Task: estimate the PBEsol result for an ultrathin sheet of ordered PbSe₀.₆₂₅S₀.₃₇₅ (remark: doubtful: the cell and its end members may not have kept one structure).
Answer: alloy formation energy referenced to the corresponding PbSe and PbS sheets 7.545 meV per atom